Computed values

OH-terminated m-HfO2(-111) (terminal OH: 2.3 nm⁻², bridging OH: 2.3 nm⁻²), surface Hf atom (bonded to 6 O, and to O of the adsorbate; 1.9 Å below the adsorbate-free surface's top heavy atom) beside reacted SOCl2 (split into ClOS (on Hf and O) and Cl (on Hf)), adsorbed at a surface density of 0.76 × 10¹⁴ per cm² | PBEsol ΔSCF on r2SCAN+rVV10 geometries (remark: its lab check passed, but had no case like this; other products may be lower; less sure for a transition metal in a compound) | Hf 4f7/2 chemical shift referenced to the substrate's own Hf 4f7/2 line 0.15 eV